Calculated properties

a shorted capacitor of polar (Pca21) ZrO2 (001) between Ir(111) electrodes, 8 cation planes thick, fcc Ir strained to fit the film, abrupt single-domain model, polarization counted from cubic fluorite by RPBE on r2SCAN+rVV10 geometries (remark: not checked against measurements; the electrode is strained by up to 6.2%) => out-of-plane electric field in the film (negative when opposite to the polarization) -1.5 MV/cm
a shorted capacitor of polar (Pca21) Hf0.5Zr0.5O2 (111) between Ru(0001) electrodes, 6 cation planes thick, ordered alloy, hcp Ru strained to fit the film, abrupt single-domain model, polarization counted from cubic fluorite, with 1 O added for each outermost cation at its top interface, polarized away from the top interface by TASK on r2SCAN+rVV10 geometries (remark: not checked against measurements) => out-of-plane electric field in the film (negative when opposite to the polarization) -4.9 MV/cm
a shorted capacitor of polar (Pca21) Hf0.5Zr0.5O2 (111) between Mo-ended MoN(0001) electrodes, 6 cation planes thick, ordered alloy, NiAs-type MoN strained to fit the film, abrupt single-domain model, polarization counted from cubic fluorite by r2SCAN+rVV10 (remark: not checked against measurements; the electrode is strained by up to 5.4%) => out-of-plane electric field in the film (negative when opposite to the polarization) -1.8 MV/cm
ferroelectric o-phase (Pca21) Hf0.5Zr0.5O2 (001) layer between two grounded Mo (110) contacts, 8 cation planes thick, ordered alloy, bcc Mo strained to fit the film, abrupt single-domain model, polarization counted from cubic fluorite, with 1/2 F added for each outermost cation at its top interface, polarized toward the top interface by RPBE on r2SCAN+rVV10 geometries (remark: not checked against measurements) => out-of-plane electric field in the film (negative when opposite to the polarization) 0.5 MV/cm
a shorted capacitor of tetragonal (P4mm) PbTiO3 (001) between SrO-ended SrRuO3(001) electrodes, 17 cation planes thick, ending in TiO2, cubic perovskite SrRuO3 strained to fit the film, abrupt single-domain model, with Sn in place of all the outermost cations at its top interface, polarized toward the top interface by PBEsol on r2SCAN+rVV10 geometries (remark: not checked against measurements; sensitive to spin; a band edge is near the Fermi level in r2SCAN+rVV10, so carriers may spill into the film) => out-of-plane electric field in the film (negative when opposite to the polarization) -3.6 MV/cm
shorted MIM capacitor with a wurtzite Al0.67Sc0.33N(0001) dielectric and Pt(111) electrodes, 8 cation planes thick, ordered alloy with zigzag chains of the rarer cation, fcc Pt strained to fit the film, abrupt single-domain model, with 1/3 N added for each outermost cation at its top interface, polarized away from the top interface by TASK on r2SCAN+rVV10 geometries (remark: not checked against measurements) => out-of-plane electric field in the film (negative when opposite to the polarization) -0.9 MV/cm
ferroelectric o-phase (Pca21) Hf0.5Zr0.5O2 (001) layer between two grounded W (110) contacts, 8 cation planes thick, ordered alloy, bcc W strained to fit the film, abrupt single-domain model, polarization counted from cubic fluorite, with Ta in place of all the outermost cations and 1/2 O added for each outermost cation at its top interface, polarized toward the top interface by RPBE on r2SCAN+rVV10 geometries (remark: not checked against measurements) => out-of-plane electric field in the film (negative when opposite to the polarization) -1.9 MV/cm
WZ AlN(0001) between Zr-terminated ZrB2(0001) plates with no voltage across them, 8 cation planes thick, AlB2-type ZrB2 strained to fit the film, abrupt single-domain model by RPBE on r2SCAN+rVV10 geometries (remark: not checked against measurements) => out-of-plane electric field in the film (negative when opposite to the polarization) 11.8 MV/cm
tetragonal (P4mm) PbTiO3(001) sandwiched between short-circuited Pt(001) electrodes, 17 cation planes thick, ending in TiO2, fcc Pt strained to fit the film, abrupt single-domain model, with Nb in place of all the outermost cations at its top interface, polarized toward the top interface by PBEsol on r2SCAN+rVV10 geometries (remark: not checked against measurements) => out-of-plane electric field in the film (negative when opposite to the polarization) -0.5 MV/cm
a shorted capacitor of tetragonal (P4mm) BaTiO3 (001) between Ir(001) electrodes, 16 cation planes thick, ending in TiO2 below and BaO above, fcc Ir strained to fit the film, abrupt single-domain model, polarized toward the top interface by PBEsol on r2SCAN+rVV10 geometries (remark: not checked against measurements) => out-of-plane electric field in the film (negative when opposite to the polarization) 1.5 MV/cm
a shorted capacitor of wurtzite Al0.75Sc0.25N (0001) between C-ended TaC(111) electrodes, 8 cation planes thick, ordered alloy with zigzag chains of the rarer cation, rock-salt TaC strained to fit the film, abrupt single-domain model by RPBE on r2SCAN+rVV10 geometries (remark: not checked against measurements) => out-of-plane electric field in the film (negative when opposite to the polarization) 4.0 MV/cm
a shorted capacitor of wurtzite Al0.67Sc0.33N (0001) between Ti-ended TiN(111) electrodes, 8 cation planes thick, ordered alloy with zigzag chains of the rarer cation, at +2% biaxial strain, rock-salt TiN strained to fit the film, abrupt single-domain model by PBEsol on r2SCAN+rVV10 geometries (remark: not checked against measurements; a band edge may be pinned at the Fermi level) => out-of-plane electric field in the film (negative when opposite to the polarization) 5.5 MV/cm
(0001)-oriented wurtzite GaN between short-circuited nitrogen-terminated ZrN(111) electrodes, 8 cation planes thick, rock-salt ZrN strained to fit the film, abrupt single-domain model by RPBE on r2SCAN+rVV10 geometries (remark: not checked against measurements; carriers spilled into the film in r2SCAN+rVV10, so barriers and fields reflect a pinned band edge, not the interface) => out-of-plane electric field in the film (negative when opposite to the polarization) 6.1 MV/cm
t-BaTiO3(001) (space group P4mm) between Rh-terminated RhAl(001) electrodes in short circuit, 17 cation planes thick, ending in BaO, CsCl-type RhAl strained to fit the film, abrupt single-domain model by LDA on r2SCAN+rVV10 geometries (remark: not checked against measurements; the electrode is strained by up to 5.7%; a band edge may be pinned at the Fermi level) => out-of-plane electric field in the film (negative when opposite to the polarization) 0.2 MV/cm
(0001)-oriented wurtzite AlN between short-circuited oxygen-terminated RuO2(101) electrodes, 8 cation planes thick, rutile RuO2 strained to fit the film, single domain by PBEsol on r2SCAN+rVV10 geometries (remark: not checked against measurements; an electrode reconstructed; an interface reacted) => out-of-plane electric field in the film (negative when opposite to the polarization) -7.1 MV/cm
a shorted capacitor of polar (Pca21) HfO2 (001) between Al(111) electrodes, 8 cation planes thick, fcc Al strained to fit the film, abrupt single-domain model, polarization counted from cubic fluorite by r2SCAN+rVV10 (remark: not checked against measurements; the electrode is strained by up to 7.3%) => out-of-plane electric field in the film (negative when opposite to the polarization) 0.3 MV/cm
tetragonal (P4mm) BaTiO3(001) sandwiched between SrO-terminated SrRuO3(001) electrodes under short-circuit conditions, 17 cation planes thick, ending in TiO2, at -0.6% biaxial strain, cubic perovskite SrRuO3 strained to fit the film, abrupt single-domain model by TASK on r2SCAN+rVV10 geometries (remark: not checked against measurements; sensitive to spin) => out-of-plane electric field in the film (negative when opposite to the polarization) -3.1 MV/cm
ferroelectric o-phase (Pca21) ZrO2 (001) layer between two grounded Cu (111) contacts, 8 cation planes thick, fcc Cu strained to fit the film, abrupt single-domain model, polarization counted from cubic fluorite by RPBE on r2SCAN+rVV10 geometries (remark: not checked against measurements) => out-of-plane electric field in the film (negative when opposite to the polarization) 1.7 MV/cm
shorted MIM capacitor with a wurtzite Al0.67Sc0.33N(0001) dielectric and Mo(110) electrodes, 10 cation planes thick, ordered alloy with zigzag chains of the rarer cation, bcc Mo strained to fit the film, abrupt single-domain model by TASK on r2SCAN+rVV10 geometries (remark: not checked against measurements) => out-of-plane electric field in the film (negative when opposite to the polarization) 2.0 MV/cm
MFM capacitor at V = 0 (film: Pca21 HfO2 (001), both electrodes: ZrB2 (0001) with B termination), 8 cation planes thick, AlB2-type ZrB2 strained to fit the film, abrupt single-domain model, polarization counted from cubic fluorite by r2SCAN+rVV10 (remark: not checked against measurements) => out-of-plane electric field in the film (negative when opposite to the polarization) 4.2 MV/cm
(0001)-oriented wurtzite AlN between short-circuited aluminum-terminated CoAl(001) electrodes, 8 cation planes thick, CsCl-type CoAl strained to fit the film, abrupt single-domain model by r2SCAN+rVV10 (remark: not checked against measurements) => out-of-plane electric field in the film (negative when opposite to the polarization) 6.7 MV/cm
(100)-oriented tetragonal HfO2 film (P42/nmc) sandwiched between short-circuited silicon-terminated CoSi2(001) electrodes, 8 cation planes thick, clamped to the polar phase's lattice, pseudocubic indices, fourfold axis in the plane along the polar phase's long axis, fluorite-type CoSi2 strained to fit the film, abrupt single-domain model by PBEsol on r2SCAN+rVV10 geometries (remark: not checked against measurements; the electrode is strained by up to 5.6%; the film's middle turned polar) => out-of-plane electric field strength in the film 0.0 MV/cm
(0001)-oriented WZ AlN between two shorted SrRuO3(001) electrodes terminated by SrO planes, 8 cation planes thick, cubic perovskite SrRuO3 strained to fit the film, abrupt single-domain model by TASK on r2SCAN+rVV10 geometries (remark: not checked against measurements; an electrode reconstructed; carriers spilled into the film in r2SCAN+rVV10, so barriers and fields reflect a pinned band edge, not the interface) => out-of-plane electric field in the film (negative when opposite to the polarization) -32.1 MV/cm
shorted MIM capacitor with a wurtzite Al0.67Sc0.33N(0001) dielectric and Nb(110) electrodes, 8 cation planes thick, ordered alloy with zigzag chains of the rarer cation, bcc Nb strained to fit the film, abrupt single-domain model by LDA on r2SCAN+rVV10 geometries (remark: not checked against measurements; the electrode is strained by up to 5.1%) => out-of-plane electric field in the film (negative when opposite to the polarization) 0.4 MV/cm
a shorted capacitor of polar (Pca21) Hf0.5Zr0.5O2 (001) between Ti-ended TiN(111) electrodes, 8 cation planes thick, ordered alloy, rock-salt TiN strained to fit the film, abrupt single-domain model, polarization counted from cubic fluorite, with 1/2 N added for each outermost cation at its top interface, polarized away from the top interface by PBEsol on r2SCAN+rVV10 geometries (remark: not checked against measurements; the film became distorted at an interface) => out-of-plane electric field in the film (negative when opposite to the polarization) -3.3 MV/cm